First-principles data

compound	case	functional	remark	shortest distance from the molecule's O to the surface's Hf [Å]	shortest distance from the molecule's H to the surface's O [Å]	net Bader charge of the adsorbed molecule [e]
amorphous HfO2 with 6.7 OH per nm²	H2O adsorbed on a full inhibitor layer of (dimethylamino)trimethylsilane (bound by SiMe3(NMe2) + H* → SiC3H9* + C2H7N; 2.5 per nm²), 1.19 nm² cell	r²SCAN+rVV10	one patch of a glass that a learned potential made	2.38	1.83	-0.01